PET-MAD-S 1.6 (machine-learned potential) gives ZrGaInAl (space group Pmmm) (remark: doubtful: it relaxed to a cell whose proportions differ from the given one's by over 8%) a modulus of rigidity (Hill average) of 36.43 GPa, a polycrystalline Young's modulus (Hill) of 95.66 GPa, a Voigt-Reuss-Hill Poisson ratio ν_VRH of 0.313, a polycrystalline P-wave velocity of 4.474 km s⁻¹, a shear sound speed (polycrystalline) of 2.334 km s⁻¹ and a ΘD (elastic) of 292.4 K.
DFT-r2SCAN gives PbHfO3 (space group P21/m) a modulus of rigidity (Hill average) of 52.50 GPa, a polycrystalline Young's modulus (Hill) of 131.2 GPa, a Voigt-Reuss-Hill Poisson ratio ν_VRH of 0.250, a polycrystalline P-wave velocity of 4.032 km s⁻¹ and a shear sound speed (polycrystalline) of 2.329 km s⁻¹.
DFT-PBEsol gives AlSc2In (space group P4/mmm) (remark: doubtful: differences from other cells or methods may come from unequal k-meshes, smearings or other settings) a modulus of rigidity (Hill average) of 43.60 GPa, a polycrystalline Young's modulus (Hill) of 110.2 GPa, a C11 of 138.4 GPa, a C12 of 19.99 GPa, a C13 of 69.72 GPa and a C33 of 105.3 GPa.
SevenNet-0 (machine-learned potential) predicts that BaLuB₂O₆ (space group R3̄) has a modulus of rigidity (Hill average) of 24.94 GPa, a polycrystalline Young's modulus (Hill) of 66.69 GPa, a C11 of 135.5 GPa, a C12 of 61.12 GPa, a C13 of 49.55 GPa and a C33 of 68.39 GPa.
MACE-MPA-0 (machine-learned potential) gives Cs₃BS₂O (space group Pm) a modulus of rigidity (Hill average) of 1.94 GPa, a polycrystalline Young's modulus (Hill) of 5.19 GPa, a maximum zone-centre vibrational frequency of the computational cell of 1278 cm⁻¹, a Voigt-Reuss-Hill Poisson ratio ν_VRH of 0.339, a polycrystalline P-wave velocity of 1.798 km s⁻¹ and a shear sound speed (polycrystalline) of 0.887 km s⁻¹.
SevenNet-l3i5+D3(BJ) (machine-learned potential) gives Na₂AlGaTe₄ (space group I4̄2m) a modulus of rigidity (Hill average) of 11.10 GPa, a polycrystalline Young's modulus (Hill) of 29.40 GPa, a C11 of 34.02 GPa, a C12 of 27.27 GPa, a C13 of 14.45 GPa and a C33 of 75.80 GPa.
MACE-MPA-0 (machine-learned potential) predicts that Ti₄RhAu (space group P4/mmm) has a modulus of rigidity (Hill average) of 65.34 GPa, a polycrystalline Young's modulus (Hill) of 172.9 GPa, a C11 of 239.9 GPa, a C12 of 112.5 GPa, a C13 of 135.9 GPa and a C33 of 216.6 GPa.
DFT-PBEsol gives K₂InI₅ (space group C2) a modulus of rigidity (Hill average) of 2.38 GPa, a polycrystalline Young's modulus (Hill) of 6.42 GPa, a Voigt-Reuss-Hill Poisson ratio ν_VRH of 0.348, a polycrystalline P-wave velocity of 1.688 km s⁻¹ and a shear sound speed (polycrystalline) of 0.814 km s⁻¹.
SevenNet-l3i5 (machine-learned potential) predicts that BaHfSbP (space group Cm) has a modulus of rigidity (Hill average) of 26.70 GPa, a polycrystalline Young's modulus (Hill) of 68.92 GPa, a maximum zone-centre vibrational frequency of the computational cell of 304.0 cm⁻¹, an alloy formation enthalpy from the R3̄m parent compounds BaHfP₂ and BaHfSb₂ of -14.46 meV per atom, a Voigt-Reuss-Hill Poisson ratio ν_VRH of 0.291 and a polycrystalline P-wave velocity of 3.649 km s⁻¹.
DFT-PBEsol predicts that TiRuZnSn (space group I-4m2) has a modulus of rigidity (Hill average) of 28.73 GPa, a polycrystalline Young's modulus (Hill) of 81.37 GPa, a C11 of 223.1 GPa, a C12 of 120.5 GPa, a C13 of 146.5 GPa and a C33 of 182.5 GPa.
PET-OMAD-S (machine-learned potential) gives ZrHgS₂ (space group R3̄m) a modulus of rigidity (Hill average) of 15.42 GPa, a polycrystalline Young's modulus (Hill) of 38.46 GPa, a C11 of 90.70 GPa, a C12 of 17.08 GPa, a C13 of 4.03 GPa and a C33 of 30.95 GPa.
MACE-MPA-0 (machine-learned potential) predicts that Cd₃Al₃Sb₃SO₂ (space group Cm) has a modulus of rigidity (Hill average) of 12.53 GPa, a polycrystalline Young's modulus (Hill) of 34.52 GPa, a maximum zone-centre vibrational frequency of the computational cell of 651.4 cm⁻¹, an alloy formation enthalpy from the R3m parent compounds CdAlSbS and CdAlSbO of 6.328 meV per atom, a Voigt-Reuss-Hill Poisson ratio ν_VRH of 0.378 and a polycrystalline P-wave velocity of 3.637 km s⁻¹.
PET-MAD-S 1.6 (machine-learned potential) gives MgY₂Ag (space group P4/mmm) a modulus of rigidity (Hill average) of 23.40 GPa, a polycrystalline Young's modulus (Hill) of 60.69 GPa, a C11 of 74.04 GPa, a C12 of 38.56 GPa, a C13 of 42.07 GPa and a C33 of 57.57 GPa.
SevenNet-0 (machine-learned potential) predicts that SrNi₂B₂N (space group I4/mmm) has a modulus of rigidity (Hill average) of 47.52 GPa, a polycrystalline Young's modulus (Hill) of 130.3 GPa, a C11 of 200.8 GPa, a C12 of 147.8 GPa, a C13 of 134.3 GPa and a C33 of 291.2 GPa.
PET-OMat-S (machine-learned potential) gives PbVAsO₆ (space group P312) a modulus of rigidity (Hill average) of 48.49 GPa, a polycrystalline Young's modulus (Hill) of 126.4 GPa, a C11 of 230.5 GPa, a C12 of 109.5 GPa, a C13 of 57.29 GPa and a C33 of 123.5 GPa.
SevenNet-0 (machine-learned potential) gives Zr₆Cr₃NiIr₂ (space group Cmmm) a modulus of rigidity (Hill average) of 41.44 GPa, a polycrystalline Young's modulus (Hill) of 115.4 GPa, a Voigt-Reuss-Hill Poisson ratio ν_VRH of 0.392, a polycrystalline P-wave velocity of 5.028 km s⁻¹, a shear sound speed (polycrystalline) of 2.118 km s⁻¹ and a ΘD (elastic) of 276.4 K.
Stillinger-Weber (force field) gives Cd₆HgS₆Se (space group R3m) a modulus of rigidity (Hill average) of 36.90 GPa, a polycrystalline Young's modulus (Hill) of 92.03 GPa, a C11 of 113.3 GPa, a C12 of 36.10 GPa, a C13 of 32.54 GPa and a C33 of 116.4 GPa.
DFT-r2SCAN gives Sr₃Ca₂ZnN₃Cl₃ (space group Cm) a modulus of rigidity (Hill average) of 34.06 GPa, a polycrystalline Young's modulus (Hill) of 85.28 GPa, a maximum zone-centre vibrational frequency of the computational cell of 444.8 cm⁻¹, a Voigt-Reuss-Hill Poisson ratio ν_VRH of 0.252, a polycrystalline P-wave velocity of 5.194 km s⁻¹ and a shear sound speed (polycrystalline) of 2.990 km s⁻¹.
PET-OMat-S (machine-learned potential) gives Cd₃MgS₂Se₂ (space group R3m) a modulus of rigidity (Hill average) of 16.31 GPa, a polycrystalline Young's modulus (Hill) of 44.02 GPa, a C11 of 75.25 GPa, a C12 of 37.97 GPa, a C13 of 32.93 GPa and a C33 of 80.79 GPa.
rVV10 predicts that W₂TiMoS₈ (space group P3m1) has a modulus of rigidity (Hill average) of 32.04 GPa, a polycrystalline Young's modulus (Hill) of 80.74 GPa, a C11 of 198.4 GPa, a C12 of 55.81 GPa, a C13 of 12.37 GPa and a C33 of 56.05 GPa.
EAM (force field) gives Ta3Mo5 (space group P4mm) a modulus of rigidity (Hill average) of 97.05 GPa, a polycrystalline Young's modulus (Hill) of 255.3 GPa, a C11 of 345.9 GPa, a C12 of 169.2 GPa, a C13 of 171.5 GPa and a C33 of 354.8 GPa.
SevenNet-0 (machine-learned potential) predicts that Zr₃Hf₂AlC₂ (space group P3m1) has a modulus of rigidity (Hill average) of 41.72 GPa, a polycrystalline Young's modulus (Hill) of 112.0 GPa, a C11 of 191.3 GPa, a C12 of 87.84 GPa, a C13 of 88.43 GPa and a C33 of 162.2 GPa.
PET-OMat-S (machine-learned potential) gives HgSbAs (space group R3m) (remark: doubtful: it relaxed to a cell whose proportions differ from the given one's by over 8%) a modulus of rigidity (Hill average) of 9.05 GPa, a polycrystalline Young's modulus (Hill) of 22.52 GPa, a C11 of 48.24 GPa, a C12 of 16.02 GPa, a C13 of 8.71 GPa and a C33 of 10.19 GPa.
PET-OMat-S (machine-learned potential) predicts that Ca₄BiTe₂I (space group I4/mmm) has a modulus of rigidity (Hill average) of 19.16 GPa, a polycrystalline Young's modulus (Hill) of 47.04 GPa, a C11 of 72.65 GPa, a C12 of 10.84 GPa, a C13 of 10.07 GPa and a C33 of 54.03 GPa.
GAM predicts that HgZn₂Te₃ (space group Imm2) has a modulus of rigidity (Hill average) of 16.89 GPa, a polycrystalline Young's modulus (Hill) of 42.95 GPa, a Voigt-Reuss-Hill Poisson ratio ν_VRH of 0.271, a polycrystalline P-wave velocity of 3.037 km s⁻¹ and a shear sound speed (polycrystalline) of 1.701 km s⁻¹.
PET-MAD-S 1.6 (machine-learned potential) gives MgCd3TeS3 (space group Cm) a modulus of rigidity (Hill average) of 16.03 GPa, a polycrystalline Young's modulus (Hill) of 43.68 GPa, a maximum zone-centre vibrational frequency of the computational cell of 335.9 cm⁻¹, an alloy formation enthalpy from the I4̄2m parent compounds MgCd₃Te₄ and MgCd₃S₄ of 25.39 meV per atom, a Voigt-Reuss-Hill Poisson ratio ν_VRH of 0.363 and a polycrystalline P-wave velocity of 4.057 km s⁻¹.
PET-OMAD-S (machine-learned potential) predicts that PtCoO2 (space group R-3m) has a modulus of rigidity (Hill average) of 103.8 GPa, a polycrystalline Young's modulus (Hill) of 274.5 GPa, a C11 of 373.4 GPa, a C12 of 151.7 GPa, a C13 of 174.3 GPa and a C33 of 654.7 GPa.
PET-MAD-S 1.6 (machine-learned potential) gives Sc₂HfIr₂ (space group P3̄m1) a modulus of rigidity (Hill average) of 46.00 GPa, a polycrystalline Young's modulus (Hill) of 123.2 GPa, a C11 of 200.6 GPa, a C12 of 98.95 GPa, a C13 of 100.7 GPa and a C33 of 157.3 GPa.
SevenNet-l3i5 (machine-learned potential) gives Rb₂AuCl (space group R3̄m) a modulus of rigidity (Hill average) of 5.22 GPa, a polycrystalline Young's modulus (Hill) of 13.81 GPa, a C11 of 19.18 GPa, a C12 of 8.08 GPa, a C13 of 10.95 GPa and a C33 of 18.58 GPa.
MACE-MPA-0 (machine-learned potential) gives SrPdP (space group I4₁md) a modulus of rigidity (Hill average) of 31.32 GPa, a polycrystalline Young's modulus (Hill) of 82.07 GPa, a C11 of 106.8 GPa, a C12 of 41.05 GPa, a C13 of 55.31 GPa and a C33 of 144.1 GPa.
DFT-PBEsol gives Ca₂Mg₂SiGe (space group Pmc2₁) a modulus of rigidity (Hill average) of 40.25 GPa, a polycrystalline Young's modulus (Hill) of 95.77 GPa, a Voigt-Reuss-Hill Poisson ratio ν_VRH of 0.190, a polycrystalline P-wave velocity of 6.103 km s⁻¹, a shear sound speed (polycrystalline) of 3.776 km s⁻¹ and a ΘD (elastic) of 439.1 K.
PET-MAD-S 1.6 (machine-learned potential) gives NaLi3Sr2Se4 (space group Cm) a modulus of rigidity (Hill average) of 23.01 GPa, a polycrystalline Young's modulus (Hill) of 57.28 GPa, a maximum zone-centre vibrational frequency of the computational cell of 348.0 cm⁻¹, an alloy formation enthalpy from the P3̄m1 parent compounds Li₂SrSe₂ and Na₂SrSe₂ of 16.77 meV per atom, a Voigt-Reuss-Hill Poisson ratio ν_VRH of 0.244 and a polycrystalline P-wave velocity of 4.325 km s⁻¹.